First-principles data

According to transition-state theory on HSE06-D3(BJ)//r2SCAN+rVV10, MoOCl4 adsorbed on fluorine-functionalized amorphous SiO2 at a coverage of 4.1 F/nm² (1.45 nm² slab cell, gas phase at 10 Pa) (remark: not checked against measurements; one patch of a glass that a learned potential made; the slab has a lower form) has a log10(θ) at adsorption-desorption equilibrium for the intact molecule, 250 °C, reactions ignored of -5.4.

According to r2SCAN+rVV10, the reaction O-H* + ZnEt2 → O-ZnEt* + C2H6 (ZnEt2 = diethylzinc) at a full inhibitor layer of butanethiol (bound by BuSH + OH* → C4H9S* + H2O; 3.3 per nm²) on amorphous HfO2 surface with an OH density of 6.7 nm⁻² (1.19 nm² supercell) (remark: not checked against measurements; one patch of a glass that a learned potential made) has a transition-state energy relative to the separated reactants of -0.28 eV, a barrier height measured from the adsorbed state of 0.39 eV, an ETS(inhibited) − ETS(uninhibited), each at its best site of 0.18 eV, a reaction energy to the adsorbed products, relative to the separated reactants of -1.76 eV and a reaction energy from the separated reactants to the separated products of -1.55 eV.

At the transition-state theory on optB88-vdW//r2SCAN+rVV10 level, RuO4 adsorbed on a full inhibitor layer of octylphosphonic acid (bound by OctPO3H2 → PC8H18O3* + ½ H2; 5.0 per nm²) on bare TiN(100) (1.78 nm² cell, gas at 10 Pa) (remark: not checked against measurements; its electronic state is in doubt; with estimated vibrations) shows a log10(θ) at adsorption-desorption equilibrium for the intact molecule, 250 °C, reactions ignored of 0.0.

At the rev-vdW-DF2//r2SCAN+rVV10 level, RuO4 adsorbed on a full inhibitor layer of benzenethiol (bound by PhSH → C6H5S* + ½ H2; 1.9 per nm²) on clean Ru(0001) (1.57 nm² supercell) (remark: not checked against measurements) shows a molecular E_ads, negative for exothermic adsorption of -1.69 eV.